Computed values

According to r²SCAN+rVV10, rhombohedral Am1 Cl6 Fr1 in R-3m has a modulus of the Am atomic spin moment with SO coupling of 4.45 Bohr magnetons. At the r²SCAN+U+rVV10 level, monoclinic Cl8 Fe2 K1 Ni1 in C2/m shows a K 3p orbital occupancy per atom of 6.0, a DOS-weighted average of E − E$_{F}$ over occupied K 3p states of -12.89 eV, a Ni 3d orbital occupancy per atom of 8.3, a DOS-weighted average of E − E$_{F}$ over occupied Ni 3d states of -4.47 eV, a Fe 3d orbital occupancy per atom of 6.0 and a DOS-weighted average of E − E$_{F}$ over occupied Fe 3d states of -5.51 eV. At the DFT-HSE06 level, orthorhombic In1 Sc1 Te3 Zn1 in Cmcm shows a computed minimum direct band gap of 1.34 eV, a computed energy gap including spin-orbit interaction of 1.00 eV and a computed SOC-corrected minimum direct gap of 1.24 eV. According to DFT-r2SCAN, ZrTi3Au4 in P4mm has a computed bandgap energy of 0.00 eV. At the DFT-r2SCAN level, Ti10CrBi4Sb in I422 shows a stiffness coefficient c$_{11}$ of 194 GPa, a stiffness coefficient c$_{12}$ of 81.0 GPa, a stiffness coefficient c$_{13}$ of 51.9 GPa, a stiffness coefficient c$_{33}$ of 178 GPa, a stiffness coefficient c$_{44}$ of 43.1 GPa and a stiffness coefficient c$_{66}$ of 73.9 GPa. According to r²SCAN+rVV10 shifted to the HSE06 gap, rhombohedral Ac1 Br6 In2 Na1 in R3 has an ordinary index n$_{o}$ at 589 nm (E ⊥ c) of 2.03 and a c-axis refractive index at 589 nm of 2.00. According to DFT-r2SCAN, orthorhombic Ta1 W3 in Immm has an enthalpy of formation of -0.09 eV atom⁻¹. At the r²SCAN+rVV10 level, monoclinic Ag1 Cl4 Hg1 in P2$_{1}$/c shows an enthalpy of formation of -0.69 eV atom⁻¹. At the r²SCAN+rVV10 level, orthorhombic C$_{12}$H$_{17}$N$_{4}$O$_{6}$P in Pmn2$_{1}$ shows an average volume per atom of 8.9 Å³/atom. According to r²SCAN+rVV10, rhombohedral La1 Na1 S1 Te1 in R-3m has a La 5d orbital occupancy per atom of 1.7, a La 4f orbital occupancy per atom of 0.2, an occupied La 4f band center relative to the valence band maximum of -1.16 eV, a Te 5s orbital occupancy per atom of 1.8, an occupied Te 5s band center relative to the valence band maximum of -9.52 eV and a Te 5p orbital occupancy per atom of 5.0. At the DFT-r2SCAN level, CaAgIn3 in P21/m shows an ε$_{2}$^inter(3 eV) of 12 and an ε$_{2}$^inter(5 eV) of 3.2. According to r²SCAN+U, orthorhombic Al1 Cu1 F7 Na2 in Imma has an enthalpy of formation of -3.04 eV atom⁻¹. At the r²SCAN+U level, Mn3Fe2O8 in C2/m shows a m$_{e}$* (DOS) of 2.4 m₀, an effective density of states in the conduction band at 300 K of 9.4e+19 cm⁻³, an energy separation to the next conduction band of the same spin of 0.14 eV, an opposite-spin CB edge relative to the overall CB minimum of 0.53 eV, an effective mass (holes) of 3.1 m₀ and a m*$_{DOS}$,h of 4.1 m₀. According to DFT-HSE06, orthorhombic Ca1 F5 Pd1 in Immm has a computed minimum direct band gap of 2.45 eV. According to DFT-HSE06, C7H7NO5U in P-1 has a computed bandgap energy of 3.84 eV. According to r²SCAN+rVV10, triclinic C$_{8}$H$_{12}$I$_{2}$N$_{4}$Se$_{2}$ in P-1 has an E_above_hull of 210 meV atom⁻¹, a cohesion energy of 4.27 eV atom⁻¹, a density of 2.58 g/cm3 and a formation energy E$_{f}$ calculated with spin–orbit coupling (SOC) of -0.080 eV atom⁻¹.